First-principles data

Within optB88-vdW//rev-vdW-DF2, CH3OH* → CH2OH* + H* on Ir(111) at an hfac precoverage of 1.9 nm⁻² (1.61 nm² cell, hfac: hexafluoroacetylacetonate) (remark: the same calculation in rev-vdW-DF2 missed its lab check on clean surfaces' barriers) is found to have a transition-state energy relative to the adsorbed reactant of 1.03 eV and an activation barrier for the back reaction starting from separately adsorbed products of 0.89 eV.